DFT results

Compound & Functional & Remark & ΔH of reaction at 298 K [kJ mol⁻¹] & Gibbs free energy change for the reaction at 100 °C and 1 bar [kJ mol⁻¹] & Gibbs free energy change for the reaction at 200 °C and 1 bar [kJ mol⁻¹] & Gibbs free energy change for the reaction at 300 °C and 1 bar [kJ mol⁻¹] & Gibbs free energy change for the reaction at 400 °C and 1 bar [kJ mol⁻¹] \\
\hline
the gas-phase ligand exchange RuH2F3 + SiH4 → RuH3F2 + SiH3F & ωB97M-V//ωB97X-D3(BJ) & not checked against measurements; a species has a lower, rearranged form; a species is a high-lying doublet, not what would really form & -262.5 & -269.6 & -271.7 & -273.9 & -276.2 \\